DFT results

PBEsol run on Sc₂TiSiO₇ (Cm), -0.5% uniaxial strain along [100] finished: lattice parameter along the a axis = 6.370 Å, cell parameter along the b axis = 8.690 Å, lattice constant c = 4.959 Å, mass per unit volume = 3.433 g cm⁻³, nearest-neighbor distance averaged over all atoms = 1.777 Å, shortest center-to-vertex distance in the Si coordination polyhedron = 1.628 Å
r2SCAN run on 2H-GaSb, -1.5% uniaxial strain along [11-20], other dimensions held finished: strain energy = 2.484 meV atom⁻¹, tension-positive uniaxial stress = -1.613 GPa
rev-vdW-DF2 run on WAsI (P6̄m2) finished: mass per unit volume = 9.956 g cm⁻³, nearest-neighbor distance averaged over all atoms = 2.690 Å, lattice parameter along the a axis = 3.389 Å, lattice constant c = 12.93 Å, avg. NN distance at the W site (6 neighbors) = 2.690 Å
PBEsol run on OsNi₂Si (Fm3̄m), on the lattice of MnNi2Si finished: nearest-neighbor distance averaged over all atoms = 2.434 Å, avg. NN distance at the Os site (8 neighbors) = 2.434 Å
r2SCAN run on ordered PtGe₀.₅Si₀.₅ (Pmc2₁) finished: cell volume per atom = 15.8 A^3/atom
WC run on NiCu₃ (Cmmm), at 6 GPa finished: density of states N(E) averaged over approximately EF ± 0.2 eV = 0.495 states/eV per atom, average band velocity magnitude at EF = 5.581 10⁵ m/s
optB88-vdW run on MoReS4, sheet, -0.8% biaxial strain in its plane finished: density of states N(E) averaged over approximately EF ± 0.2 eV = 0.529 states/eV per atom
PBEsol run on alpha-LiAlO2 (R-3m), +1% biaxial strain in the (11-20) plane, other dimensions held finished: computed Eg (direct) = 6.069 eV
PET-OMat-S (machine-learned potential) run on PtAg₃ (Pm3̄m) finished: cell volume per atom = 17.0 A^3/atom
MACE-MPA-0 (machine-learned potential) run on Ca₂TiRuO₆ (P4/mmm) finished: cell volume per atom = 12.0 A^3/atom
LDA run on TaMnPtAl (F-43m) finished: density of states N(E) averaged over approximately EF ± 0.2 eV = 0.926 states/eV per atom, average band velocity magnitude at EF = 2.540 10⁵ m/s, near-EF spin polarization = 10.12 %, maximum local spin moment = 0.225 Bohr magnetons
PBEsol run on PtNiAl₃ (P3m1), +3% biaxial strain in the (0001) plane finished: density of states N(E) averaged over approximately EF ± 0.2 eV = 0.228 states/eV per atom
PBEsol run on PbZrO3 (P4mm), +2% biaxial strain in the (001) plane finished: lowest ω_opt(Γ) (< 0 if imaginary) = -74.94 cm^-1
r2SCAN run on zinc blende AlP, -0.8% biaxial strain in the (001) plane finished: lowest ω_opt(Γ) (< 0 if imaginary) = 443.7 cm^-1
PBE run on LaY2LuO6 (Cm), -0.75% biaxial strain in the (100) plane finished: CBM effective mass = 1.22 m_0
r²SCAN+D3(BJ) run on Al3B3N4Sb2 (Amm2) (remark: doubtful: it includes the strain energy of another functional's geometry) finished: E_f = -0.19 eV atom⁻¹